Computed values

A neutral S-on-Se antisite in Cd2SSe (R-3m) (28-atom cell) was studied in DFT (PBEsol), where its mean outward shift of the defect site's first shell of neighbours equals -0.071 Å and its largest shift of a host atom equals 0.072 Å.